First-principles data

- tetragonal B₄Gd [P4/mbm], nitrogen dopant on a boron site (N_B) (site 3 of 3), 1 of 32 replaced: PET-OMat-S (machine-learned potential) substitution energy 2.11 eV
- tetragonal O₆V₂W [P4₂/mnm], indium dopant on a tungsten site (In_W), 1 of 4 replaced: GGA-PBEsol substitution energy 1.44 eV
- chalcopyrite AgAlSe₂, oxygen dopant on a selenium site (O_Se), 1 of 16 replaced: r2SCAN meta-GGA substitution energy -2.24 eV
- hexagonal H₃Pu [P6₃/mmc], yttrium dopant on a plutonium site (Y_Pu), 1 of 6 replaced: MACE-MPA-0 (machine-learned potential) (remark: not the ground state) substitution energy -0.75 eV
- tetragonal Au₄Ba₂Ga₃Sb [P4̄m2], tin dopant on an antimony site (Sn_Sb), 1 of 4 replaced: r2SCAN meta-GGA substitution energy -0.05 eV
- La2Cu4ZnSi3 [C222], Al substituting for Si (4-fold site), 1 in 9: HSE06 hybrid DFT substitution energy 0.16 eV
- trigonal Mo₄Nb₃W₂ [P3̄m1], silver dopant on a molybdenum site (Ag_Mo) (next to 4 Nb and 4 W), 1 of 16 replaced: N12 (remark: doubtful: it includes the strain energy of another functional's geometry) substitution energy 2.33 eV
- Ba2Nb5O9 [P4/mmm], W substituting for Nb (5-fold site), 1 in 10: HSE06 hybrid DFT substitution energy 2.29 eV
- monoclinic Cu₂HgS₂SiTe₂ [C2], lead dopant on a copper site (Pb_Cu), 1 of 8 replaced: r2SCAN+rVV10 (remark: doubtful) substitution energy 0.89 eV
- orthorhombic LaPt₂Y [Amm2], zirconium dopant on a lanthanum site (Zr_La), 1 of 6 replaced: GGA-PBEsol substitution energy 0.30 eV
- trigonal AlCHf₃N [P3̄m1], silicon dopant on a carbon site (Si_C), 1 of 8 replaced: MACE-MPA-0 (machine-learned potential) substitution energy 3.48 eV
- ilmenite MgO₃Ti, silicon dopant on a magnesium site (Si_Mg), 1 of 8 replaced: r2SCAN+D3(BJ) substitution energy 3.30 eV
- alpha-OSn, phosphorus dopant on a tin site (P_Sn), 1 of 16 replaced: mBEEF (remark: doubtful: it includes the strain energy of another functional's geometry) substitution energy 1.10 eV
- Ca3Mn2O7 [Cmc21], Cr substituting for Mn, 1 in 8: r2SCAN meta-GGA (remark: not the ground state; doubtful) substitution energy -0.15 eV
- hexagonal BaCdOSe [P6₃mc], copper dopant on a cadmium site (Cu_Cd), 1 of 8 replaced: HSE06 hybrid DFT (remark: doubtful: it includes the strain energy of another functional's geometry) substitution energy 1.64 eV
- orthorhombic C₄Si₃Ti [Amm2], hafnium dopant on a titanium site (Hf_Ti), 1 of 6 replaced: GGA-PBEsol (remark: doubtful: the cell isn't fully relaxed) substitution energy 0.55 eV